Simulation summary

compound	symmetry	method	remark	enthalpy of formation [eV/atom]
Mg8S3O2SeTe2	Pmm2	MACE-MPA-0 (machine-learned potential)	doubtful: it relaxed to a cell whose proportions differ from the given one's by over 8%	-1.41